Calculated properties

According to PET-OMat-S+D3(BJ) (machine-learned potential), the (11-20) surface of B2PSb (R3m) (8.6 Å film) has a specific surface energy of 1.43 J/m2.
At the DFT (LDA) level, a slab cut parallel to the (001) plane of CuNb2 (t ≈ 9 Å, outermost Nb atoms replaced with Zr) shows a computed band gap of 0.00 eV.